Calculated properties

[hybrid DFT (HSE06)] InPt2U (Fm-3m, no. 225) (remark: not the ground state): calculated bandgap energy = 0.00 eV
[rVV10] GeBi2Te4 (R-3m), +1% biaxial strain in the (10-10) plane: calculated bandgap energy = 0.54 eV; vs measured: unstrained GeBi2Te4 (R-3m): band gap = 0.18 eV